DFT results

1. In2Ga2N3As in R3m: r²SCAN average DOS within approximately ±0.2 eV of the Fermi level 0.161 states/eV per atom
2. orthorhombic MoWN2 in #25, +2% biaxial strain in the (001) plane: r²SCAN average DOS within approximately ±0.2 eV of the Fermi level 0.531 states/eV per atom, mean Fermi speed 5.350 10⁵ m/s
3. trigonal Sn3SiGe4 in #156: WC average DOS within approximately ±0.2 eV of the Fermi level 0.185 states/eV per atom
4. cubic Al2Sc6CN in #225: PBE average DOS within approximately ±0.2 eV of the Fermi level 0.332 states/eV per atom, G_VRH 85.56 GPa, VRH-averaged elastic modulus E 201.9 GPa, single-crystal elastic constant C11 223.4 GPa, single-crystal elastic constant C12 45.88 GPa, single-crystal elastic constant C44 83.48 GPa
5. CuZr in Cmcm, +1.5% biaxial strain in the (100) plane: rev-vdW-DF2 average DOS within approximately ±0.2 eV of the Fermi level 0.987 states/eV per atom, mean Fermi speed 2.368 10⁵ m/s, elastic strain energy 4.117 meV per atom, mean biaxial stress (tension positive) 2.412 GPa
6. trigonal MoTiHfN3 in #156: PBE average DOS within approximately ±0.2 eV of the Fermi level 0.530 states/eV per atom
7. Cu2AlSe2 in I4/mmm: PBEsol average DOS within approximately ±0.2 eV of the Fermi level 0.376 states/eV per atom, directionally averaged bare plasma frequency 4.264 eV, ab-plane unscreened plasma frequency 4.188 eV, Drude plasma frequency for light polarized along c 4.411 eV, ρ × λ (directional average) 15.99 10⁻¹⁶ Ω m², resistivity–mean free path product in the basal plane 16.19 10⁻¹⁶ Ω m²
8. TaWS3Se, sheet, +2% uniaxial strain in its plane, at right angles to a shortest lattice vector, other dimensions held: PBE average DOS within approximately ±0.2 eV of the Fermi level 0.465 states/eV per atom, elastic strain energy 4.417 meV per atom, σ_2D (uniaxial, tensile positive) 2.299 N/m
9. orthorhombic Ta2AsP in #44, -2.25% biaxial strain in the (001) plane: PBE+SOC average DOS within approximately ±0.2 eV of the Fermi level 0.122 states/eV per atom
10. hexagonal SnHgSeTe in #187: r2SCAN+rVV10 average DOS within approximately ±0.2 eV of the Fermi level 0.314 states/eV per atom
11. orthorhombic Hf2Sr2SiCl5 in #71: PBE (remark: doubtful) average DOS within approximately ±0.2 eV of the Fermi level 0.237 states/eV per atom
12. orthorhombic SbFeCTe in #31, on the lattice of RuFeCTe: PBE average DOS within approximately ±0.2 eV of the Fermi level 0.473 states/eV per atom, largest on-site spin moment 0.342 μB
13. Zr2TiVSi4 in Pmmm, at 7.5 GPa: PBE average DOS within approximately ±0.2 eV of the Fermi level 0.513 states/eV per atom
14. FeNi3B4 in Cm, +0.75% shear strain between [010] and [001]: PBEsol average DOS within approximately ±0.2 eV of the Fermi level 0.387 states/eV per atom, DOS spin polarization near E_F 19.59 %, largest on-site spin moment 0.434 μB, elastic strain energy 0.219 meV per atom, shear stress τ 1.191 GPa
15. CuSiP2 in I-42d: LDA average DOS within approximately ±0.2 eV of the Fermi level 0.551 states/eV per atom
16. hexagonal Co2InSb in #187: revPBE average DOS within approximately ±0.2 eV of the Fermi level 0.773 states/eV per atom, mean Fermi speed 4.201 10⁵ m/s, DOS spin polarization near E_F -31.41 %, largest on-site spin moment 0.902 μB
17. orthorhombic Pb2AlPd3Cl2 in #44: rev-vdW-DF2 (remark: doubtful: the k-mesh, or the interpolation on it, may be too coarse) average DOS within approximately ±0.2 eV of the Fermi level 0.336 states/eV per atom
18. tetragonal Al4Ba in #139, +3% biaxial strain in the (001) plane: PBEsol average DOS within approximately ±0.2 eV of the Fermi level 0.331 states/eV per atom, elastic strain energy 11.28 meV per atom, mean biaxial stress (tension positive) 2.286 GPa
19. trigonal Co2MoSi6 in #164, at 5 GPa: PBE average DOS within approximately ±0.2 eV of the Fermi level 0.358 states/eV per atom
20. orthorhombic cobalt monoboride in #62, at 10 GPa: PBE (remark: doubtful) average DOS within approximately ±0.2 eV of the Fermi level 0.174 states/eV per atom
21. tetragonal NiPtFeW in #99: LAK average DOS within approximately ±0.2 eV of the Fermi level 0.672 states/eV per atom, mean Fermi speed 3.924 10⁵ m/s, DOS spin polarization near E_F -3.31 %, largest on-site spin moment 3.284 μB
22. tetragonal Sn2PbBaSe6 in #123: LAK (remark: doubtful) average DOS within approximately ±0.2 eV of the Fermi level 0.345 states/eV per atom
23. orthorhombic Mo3WN2 in #44: PBEsol average DOS within approximately ±0.2 eV of the Fermi level 0.544 states/eV per atom
24. L12 scandium trialuminide: LAK average DOS within approximately ±0.2 eV of the Fermi level 0.272 states/eV per atom